When Sb2O2BrCl [P4mm, tetragonal] is calculated with r²SCAN+rVV10 shifted to the HSE06 gap, the refractive index at 589 nm (across c) is 2.75 and the refractive index at 589 nm (along c) is 2.43. We ran DFT-r2SCAN on BaIr(PO4)2 [C2/m, monoclinic] and found that its gap slope with pressure is 2.2 meV/GPa, its calculated gap slope with log volume is -0.14 eV, its calculated least direct gap slope with log volume is 0.28 eV, its log moment slope with log volume is -0.39 and its hydrostatic bulk modulus is 63.8 GPa. When MgTa2O6 [Pmn2_1, orthorhombic] is calculated with DFT-r2SCAN, the hole mass (along b) is 3.9 m_e, the hole mass (along a) is 3.9 m_e and the hole mass (along c) is 4.7 m_e. We ran DFT-r2SCAN on Sc8GeP3Te4 [R-3m] and found that its nearest neighbours (Sc–P) is 2.65 Å, its nearest neighbours (Sc–Ge) is 2.68 Å and its nearest neighbours (Sc–Te) is 2.96 Å.